gallium nitride, complex of In on the Ga site and Mn on the Ga site, charge 0, spin 2, about Cs symmetry, nucleus: Ga with 4 N at 1.94 to 1.95 Å, 3.15 Å from the atom with the most spin, mean of 2 alike
functional: r2SCAN on HSE06 geometries
quadrupole coupling eQVzz/h of ⁶⁹Ga: -2.46 MHz
net spin on the atom (in its Voronoi cell): 0.011 electrons